Calculated properties

diamond cubic silicon, F<sub>i</sub>-Sn<sub>Si</sub> complex, charge 0, spin 1/2, about Cs symmetry, nucleus: Sn with 1 F at 2.20 Å and 3 Si at 2.51 Å, part of the defect and with the most spin
functional: r2SCAN on HSE06 geometries
remark: this charge is never the stable one; probably depends on the cell's size
Voronoi atomic spin population ρ: 0.150 electrons

beta-silicon nitride, point defect C<sub>Si</sub>, charge -1, spin 1/2, about C1 symmetry, nucleus: Si with 4 N at 1.72 to 1.75 Å, 2.72 Å from the atom with the most spin
functional: DD-PBE0 on HSE06 geometries
remark: this charge is never the stable one
Voronoi atomic spin population ρ: 0.014 electrons

4H-silicon carbide, V<sub>Si</sub>-As<sub>Si</sub> complex, 4H polytype, charge -1, spin 1, on the quasi-cubic site of Si and the quasi-cubic site of Si, about C1 symmetry, nucleus: Si with 4 C at 1.83 to 1.90 Å, 1.83 Å from the atom with the most spin, the higher in isotropic coupling's size of 2 such
functional: DFT-HSE06
Voronoi atomic spin population ρ: 0.006 electrons
N<sub>s</sub>↑ − N<sub>s</sub>↓ in the atom's PAW sphere: -0.004 electrons
PAW-sphere p spin population of the atom: -0.008 electrons
d-projected spin magnetization within the atom's PAW sphere: 0.011 electrons

zinc-blende Si<sub>0.5</sub>Ge<sub>0.5</sub>, point defect Cu<sub>Si</sub>, an ordered alloy, charge -2, spin 1/2, about Cs symmetry, nucleus: Si with 4 Ge at 2.40 to 2.41 Å, 6.12 Å from the atom with the most spin, mean of 2 alike
functional: DD-PBE0 on HSE06 geometries
Voronoi atomic spin population ρ: 0.013 electrons

alpha-quartz SiO2 in P3221, C on Si's site next to Ge on Si's site, charge +1, spin 1/2, about C1 symmetry, nucleus: Si with 4 O at 1.61 Å, 4.12 Å from the atom with the most spin
functional: DFT-HSE06
Voronoi atomic spin population ρ: 0.000 electrons

baddeleyite-type hafnium oxide, point defect Mo<sub>i</sub>, charge -3, spin 1/2, about C1 symmetry, nucleus: Mo with 4 O at 2.10 to 2.23 Å and 6 Hf at 2.55 to 2.75 Å, part of the defect and with the most spin
functional: DD-PBE0 on HSE06 geometries
remark: this charge is never the stable one
Voronoi atomic spin population ρ: 0.479 electrons

zinc-blende InP in F-43m, vacancy of In next to a vacancy of P, charge -1, spin 1/2, about C3v symmetry, nucleus: P with 4 In at 2.56 Å, 6.32 Å from the atom with the most spin, mean of 6 alike
functional: PBEsol on HSE06 geometries
remark: this charge is never the stable one
Voronoi atomic spin population ρ: 0.007 electrons